DFT results

[PBEsol] TaNb3B4 (Pm-3m), +0.8% uniaxial strain along [110]: volume = 12.0 Å³ per atom
[r2SCAN+rVV10] Au2Pd4PtIr (I4/mmm): volume = 15.2 Å³ per atom
[PBEsol] Ag4Au2Pt (Cmmm): volume = 16.7 Å³ per atom
[HSE06] AlNi2 (I4/mmm): volume = 11.3 Å³ per atom
[PBEsol] Ruddlesden-Popper Sr2SnO4 (I4/mmm): volume = 14.8 Å³ per atom
[PBEsol] LaY3Ge2Mo2O16 (C2), -1.5% biaxial strain in the (010) plane: volume = 11.9 Å³ per atom
[LDA] rocksalt hafnium(IV) carbide: volume = 12.0 Å³ per atom
[PET-OMat-S (machine-learned potential)] PtBa4P (P2/m): volume = 49.4 Å³ per atom